MgZn2-type ThMn2 by r2SCAN meta-GGA -> cell parameter a 5.534 Å, c lattice constant 9.190 Å, D_calc 9.319 g cm⁻³, mean distance to the closest neighbouring atom 2.883 Å, shortest Mn–X distance (X in the first shell) 2.684 Å, distance from manganese to the furthest atom in its first coordination sphere 3.282 Å; vs experiment: a = 5.48, c = 8.95 Å (C14)
In1 N4 Ti3 (Pm-3m) by SevenNet-l3i5 (machine-learned potential) -> lowest optical-branch frequency at the BZ center (negative for an imaginary mode) 135.4 cm⁻¹